Computed values

compound, space group, case, functional, a [angstrom], lattice parameter c [angstrom], crystal density [g/cm3], mean nearest-neighbor separation [angstrom], shortest Al nearest-neighbour distance [angstrom], maximum first-shell bond length around aluminum [angstrom]
AlGaO6Sc2, R3, (0001) in-plane biaxial strain of -1.5%, DFT (PBEsol), 5.027, 13.91, 4.625, 1.930, 1.882, 1.963